DFT results

* BaAl4 in I4/mmm, (112) surface, ending in Al over BaAl2: DFT-r2SCAN WF 3.55 eV
* Ca2AgSi3 in Fmmm, (010) surface, ending in half a plane of Ca over AgSi3: DFT-r2SCAN WF 2.01 eV
* scandium manganese antimonide (Sc$_6$MnSb$_2$) in P$\bar{6}$2m, No. 189, (10$\bar{1}$0) facet, Sc termination above Sb: DFT-r2SCAN WF 3.41 eV
* SrAg2Ge2 in I4/mmm, (001) surface, ending in 2 Ag over Ge: DFT-r2SCAN WF 3.68 eV